DFT results

formula; space group; theory; magnetic moment per atom [Bohr magnetons per atom]
hexagonal Cu3Th2CaSi3; P-6m2, #187; DFT (r2SCAN); 0.00
tetragonal AlNiPt2; P4/mmm, #123; DFT (r2SCAN); 0.21
tetragonal BeLi2O2; I-42d, #122; DFT (r2SCAN); 0.00
monoclinic TiHfZn2N4; Cm, #8; HSE06+D3; 0.00
rock-salt ThN; -; DFT-PBE; 0.00
rhombohedral YBO3; R-3c, #167; DFT (r2SCAN); 0.00
LiLaSn; F-43m; DFT-PBE; 0.00
Lu5Pt3; P63/mcm; DFT (r2SCAN); 0.00
V2Mo2O11; P-1; r2SCAN+rVV10; 0.00
rhombohedral ScKS2; R-3m, #166; DFT-PBE; 0.00
triclinic CaNaSb3O9; P-1, #2; DFT (r2SCAN); 0.00
V3B4; Immm; DFT (r2SCAN); 0.00